Calculated properties

formula & system & functional & remark & result \\
\hline
an isolated pair of neutral Au and Tl atoms & lowest electronic state found, relative to the separate atoms & scalar-relativistic r²SCAN & not checked against measurements & potential energy of interaction with the atoms 0.45 Å apart 8302.7 eV; potential energy of interaction with the atoms 0.5 Å apart 5778.6 eV; potential energy of interaction with the atoms 0.6 Å apart 3041.3 eV; potential energy of interaction with the atoms 0.7 Å apart 1720.8 eV; potential energy of interaction with the atoms 0.8 Å apart 1015.5 eV; potential energy of interaction with the atoms 0.9 Å apart 620.6 eV \\
the reaction Mo(N(CH3)2)4* + O* → Mo(CH3NCH2)(N(CH3)2)3* + OH* on Mo(110) precovered with 9.1 O per nm² & 1.75 nm² cell & optB88-vdW//rev-vdW-DF2 & the same calculation in rev-vdW-DF2 missed its lab check on clean surfaces' barriers; the clean surface's cell may differ in width & coverage-induced shift of the transition-state energy from its clean-surface value, both relative to the gas phase 0.94 eV \\
an isolated pair of neutral Co and Re atoms & lowest electronic state found, relative to the separate atoms & scalar-relativistic CCSD(T) & not checked against measurements & potential energy of interaction with the atoms 0.3 Å apart 11010.9 eV; potential energy of interaction with the atoms 0.35 Å apart 7268.5 eV \\
HfO₂ (polar orthorhombic Pca2₁) doped with Y on 18.8% of the cation sublattice and charge-balanced by vacancies on 4.69% of O sites & zero stress, single Hf₂₆Y₆O₆₁ SQS, single domain, axis 1 ∥ long axis, axis 3 ∥ P (fluorite reference) & DFT (r2SCAN) & not checked against measurements; the polar phase is strongly distorted & elastic constant C44 75 GPa; elastic constant C55 61 GPa; elastic constant C66 82 GPa \\